TASK on r2SCAN+rVV10 geometries gives a short-circuited Mo(110)/Hf0.5Zr0.5O2(001)/Mo(110) capacitor with a polar Pca2_1 film (8 cation planes thick, ordered alloy, bcc Mo strained to fit the film, abrupt single-domain model, polarization counted from cubic fluorite, with 1/2 H added for each outermost cation at its top interface, at the bottom electrode) (remark: the same calculation in r2SCAN+rVV10 missed its lab check; includes any change in the interface's bonding) a ΔΦB for electrons (P away from electrode − P toward electrode) of 0.30 eV. r2SCAN+rVV10 predicts that a short-circuited Ru(0001)/Hf0.5Zr0.5O2(111)/Ru(0001) capacitor with a polar Pca2_1 film (6 cation planes thick, ordered alloy, hcp Ru strained to fit the film, abrupt single-domain model, polarization counted from cubic fluorite, with 1/2 F added for each outermost cation at its top interface, at the bottom electrode) (remark: this method missed its lab check; includes any change in the interface's bonding) has a ΔΦB for electrons (P away from electrode − P toward electrode) of -0.17 eV, an electron barrier change ΔΦn upon switching, scaled to the thick-film limit (polarization away from the electrode minus toward it) of -0.15 eV and an effective screening length of the electrodes of -0.020 Å. LDA on r2SCAN+rVV10 geometries predicts that a short-circuited W(110)/Hf0.5Zr0.5O2(001)/W(110) capacitor with a polar Pca2_1 film (8-cation-layer monodomain film, cation-ordered, biaxially strained by -2%, sharp interfaces, bcc W electrodes strained to the film lattice, P referenced to cubic fluorite) (remark: the same calculation in r2SCAN+rVV10 missed its lab check; includes any change in the interface's bonding) has a ΔΦB for electrons (P away from electrode − P toward electrode) of -0.20 eV.